DFT results

## NaLi2InP2 (I-42d)
DFT (r2SCAN) results
ρ_calc: 2.93 g/cm3
decomposition energy (negative if stable): 37 meV atom⁻¹
cohesive energy (E_coh): 2.86 eV per atom

## Na2C2 (disodium acetylide) (I4_1/acd)
DFT (r2SCAN) results
ρ_calc: 1.64 g/cm3
cohesive energy (E_coh): 4.23 eV per atom
experiment: density 1.58 g/cm³ (288 K)

## CaOs3B2 (P6/mmm)
DFT (r2SCAN) results
ΔE_f: -0.14 eV per atom

## defect chalcopyrite zinc gallium sulfide (I-4), temperature: 300, carriers: holes, doping: 19
DFT (r2SCAN) results
hole deformation potential Ξ_h: 1.2 eV
high-frequency dielectric constant ε_∞ used in the AMSET calculation: 5.5
static dielectric constant used in AMSET: 8.6
effective polar optical phonon energy ħω_po: 39 meV
longitudinal elastic constant c_l (input to AMSET): 94 GPa

## Ca3Cd2N (P-3m1)
DFT (r2SCAN) results
ΔE_f: -0.49 eV per atom

## CsCl-type iron rhodium
time-dependent r2SCAN results
TDDFT principal electron energy-loss peak position: 28.5 eV

## LaAg2GaS4 (I-42m)
hybrid DFT (HSE06) results
ΔE_f: -1.05 eV per atom

## NiSi (nickel monosilicide) (Pmmn)
anisotropic Eliashberg theory in PBEsol results
superconducting critical temperature T_c (anisotropic Migdal–Eliashberg): 0.0 K

## La3Pt4 (R-3)
DFT (r2SCAN) results
magnetic moment: 0.00 μ_B/atom

## NaAuSe (Cmme)
r2SCAN+rVV10 results
remark: without LO-TO splitting
maximum zone-center phonon frequency (no LO-TO splitting): 243 cm^-1

## TlGe2SbSe6 (P1)
r2SCAN+rVV10 results
theoretical bandgap energy: 1.31 eV

## Os2Be (I4/mmm)
DFT (PBEsol) results
V/N: 11.8 A^3/atom